Task: estimate the r2SCAN+rVV10 result for the etch step Br2(g) → Br (on a further Si and a further Si) + Br (on a further Si), with the surface's Si-Si parted (the first reaction of Br2 near the Si-Si back bond of (*Si)2SiBr2; once the site has reacted with 1 HBr) on dimerized Si(100)-(2×1) with one terminal Si-H bond per dimer atom (lateral cell size: 1.18 nm²).
Answer: change in the cell's outward dipole (at the transition state, from the surface before the step) -0.43 e Å and change in the cell's outward dipole (with the products adsorbed, from the surface before the step) -0.28 e Å

Q: What does LAK ΔSCF on r2SCAN geometries give for a Ga atom (with a share of the trapped electrons; neighbours O at 1.84, 1.95 and 2.05 Å; nearest metal Zn at 2.45 Å; 1.38 Å from the defect) at an O vacancy (charge 0; the missing O was bonded to 1 Ga and 3 Zn; nearest metals Zn at 1.2 Å, Ga at 1.4 Å, Zn at 3.0 Å, Zn at 3.2 Å and Ga at 3.2 Å) in amorphous InGaZnO_x (In/Ga/Zn molar ratio 1/3/2) (remark: not checked against measurements; a learned potential made the glass; includes a lasting rearrangement of the glass)?
A: The core-level Ga 2p binding-energy shift (relative to its element's mean in the defect-free film) is -0.69 eV.

Q: What does r2SCAN+rVV10 give for a free-standing Hf₀.₅Zr₀.₅O₂ slab (parent phase: polar orthorhombic Pca21, orientation: (111), cation layers: 6) (polar axis c, Hf and Zr in alternate planes, with 1 × (OH⁻ added on the positive face and H⁺ added on the negative face), doped with 1 Ti for Hf per 45 Å² cell, dopants in the outermost cation layer at the polarization's negative face) (remark: not checked against measurements)?
A: The solution energy (taking up rutile TiO2 and giving off monoclinic HfO2) is 0.090 eV per Ti.

Task: estimate the r2SCAN result for O vacancy with added H near the amorphous HfO₂/amorphous InGaZnO₄ interface (1.1 Å deep in a-HfO₂, measured from interface 1) (remark: one site in one model; one charge is only metastable; the passivant doesn't stay bonded at the defect; includes a wider rearrangement of the stack; its depth differs with its charge; the same calculation in HSE06 missed its lab check).
Answer: transition level above valence band of amorphous InGaZnO4 (+3/+2) 4.81 eV